r2SCAN+rVV10 run on Rb2CdPH in P21/m finished: electron band mass = 0.41 m_0
DFT-r2SCAN run on cubic Rb2NaCoH6 in Fm-3m finished: electron band mass = 0.82 m_0